Calculated properties

We ran r2SCAN with semicore states on a Ga atom (bonded to 5 O at 1.88 to 2.02 Å) in low-density amorphous InGaZnO4 (5.53 g/cm³) (defect-free, quenched sample 8) (remark: such values missed their lab check; a learned potential made the glass) and found that its gallium-71 quadrupolar coupling C_Q is -14.8 MHz.